monoclinic indium hafnium oxide (In2Hf2O7) (C2/m) by GGA-PBEsol → mean Hf–neighbor distance (5 nearest neighbors) 2.026 Å